DFT results

Ba2ScAsS2O4 in I4/mmm, #139; vdW-DF2 (remark: doubtful: the cell and its end members may not have kept one structure); energy of mixing ΔE_mix (reference states: Ba2ScAsO6 and Ba2ScAsS6, both in space group Fm-3m) 259.7 meV/atom
Ba2ScAsS5O in I4mm, #107; vdW-DF2 (remark: doubtful: the cell and its end members may not have kept one structure); energy of mixing ΔE_mix (reference states: Ba2ScAsO6 and Ba2ScAsS6, both in space group Fm-3m) 7.429 meV/atom